formula  space group  theory  formation energy per atom [eV atom⁻¹]
rhombohedral WSnCu<sub>6</sub>SeS<sub>7</sub>  R3m  r2SCAN+SOC  -0.49
cubic lithium yttrium carbide LiYC  F-43m  GGA-PBEsol  -0.16